Calculations on the etch step (*O)Si(CH3)3 + HCl(g) + H2O(g) → (*O)SiCl(CH3)2 + CH4(g) + H2O(g) (HCl replacing CH3, with H2O as the proton's relay) on α-cristobalite SiO2(101) with 2.4 OSiMe3 and 2.4 OH per nm² (1.63 nm² cell) with rev-vdW-DF2//r2SCAN+rVV10 (remark: r2SCAN+rVV10 missed its lab check on barriers; a higher saddle may lie on the way) yield an intrinsic barrier from the adsorbed state of 2.35 eV, a TS energy relative to separated reactants of 1.13 eV and an E_a,rev (from the adsorbed products) of 2.80 eV.
Calculations on the etch step (*Si)2(*SiH)CH + HCl(g) → (*Si)(*SiH)CH2 + *SiCl (HCl breaking the C-Si back bond; C in place of the reacting Si atom) on Si(100)-(2×1), with one H on each dimer atom (1.18 nm² cell) with rev-vdW-DF2//r2SCAN+rVV10 (remark: r2SCAN+rVV10 missed its lab check on barriers) yield a ΔE‡ relative to the adsorbed reactants of 1.22 eV, a barrier height relative to the separated reactants of 0.98 eV, a reverse barrier height of 1.27 eV and an overall energy barrier (largest rise from any state to a later one) of 1.22 eV.